MgMnIn4Se8 (space group R3m) | PBEsol+DMFT (remark: not the ground state) | largest long-lived d-shell local moment in the paramagnetic state 4.437 μB | max. d-shell μ_inst 4.484 μB
trigonal CaSnCl6 (space group P312, #149) | mTASK | calculated smallest direct gap 4.201 eV
TiCr2NbO8 (space group C222), at 1.5 GPa | PBEsol | net spin moment 0.42 μ_B/atom
K3BiAs6Se12 (space group P-3), -1% uniaxial strain along [1-100] | PBEsol (remark: doubtful) | hole conductivity effective mass (directional harmonic mean) 1.318 m0